[LDA] MnPd4Zn (010) surface (space group P21/m, No. 11), 8.3 Å film (remark: not the ground state; doubtful: it includes the strain energy of another functional's geometry): surface energy per unit area = 2.07 J/m2
[r2SCAN+rVV10] Mo3WSi8 (space group Immm), (010) surface, 7.8 Å film (remark: doubtful: it includes the strain energy of another functional's geometry): surface energy per unit area = 2.76 J/m2